CaSi on Si(111), with segregated Al by DFT-r2SCAN -> specific interfacial energy 0.54 J/m²
TaC/InAlAs2(001) by DFT-r2SCAN -> specific interfacial energy 1.32 J/m²
TaB/4H-SiC(000-1) by DFT-r2SCAN -> specific interfacial energy 3.11 J/m²
LaIr2 on InAs(110) by DFT-r2SCAN -> specific interfacial energy 0.22 J/m²
ZrCu5/AlP(001) by DFT-r2SCAN -> specific interfacial energy 0.71 J/m²
PdCoO2/GaN(0001) by DFT-r2SCAN -> specific interfacial energy -1.64 J/m²
NbPd3/H-terminated diamond(100) by DFT-r2SCAN -> specific interfacial energy 1.86 J/m²
Y3Si5/Si(111), with Ba segregated at the interface by DFT-r2SCAN -> specific interfacial energy 0.11 J/m²
TiRe/AlN(000-1) by DFT-r2SCAN -> specific interfacial energy 2.77 J/m²
TiSi/AlAs(001) by DFT-r2SCAN -> specific interfacial energy 0.94 J/m²
Y3Si5/Ge(100) by DFT-r2SCAN -> specific interfacial energy -0.02 J/m²
HfGa3/3C-SiC(100) by DFT-r2SCAN -> specific interfacial energy 2.17 J/m²
Cu2Sb/AlN(0001) by DFT-r2SCAN -> specific interfacial energy 1.85 J/m²
MoSi2/Si(100), with Li segregated at the interface by DFT-r2SCAN -> specific interfacial energy 1.54 J/m²
YSi/Si(100), with Sn segregated at the interface by DFT-r2SCAN -> specific interfacial energy 0.85 J/m²
VPd2 on β-Ga2O3(001) by DFT-r2SCAN -> specific interfacial energy 1.22 J/m²
VPd3/Ge(111) by DFT-r2SCAN -> specific interfacial energy -0.27 J/m²
NiGa/AlAs(001) by DFT-r2SCAN -> specific interfacial energy 1.05 J/m²
Ti2Pd3 on α-Ga2O3(0001) by DFT-r2SCAN -> specific interfacial energy -3.55 J/m²
TiSi2/CdSe(10-10) by DFT-r2SCAN -> specific interfacial energy 0.85 J/m²
HfPt3/Si(111) by DFT-r2SCAN -> specific interfacial energy 0.98 J/m²
CaAl2 on GaN(000-1) by DFT-r2SCAN -> specific interfacial energy -0.58 J/m²
TiSi2/Si(111), with Sb segregated at the interface by DFT-r2SCAN -> specific interfacial energy 1.36 J/m²
Hf2Si/Si(110) by DFT-r2SCAN -> specific interfacial energy 1.07 J/m²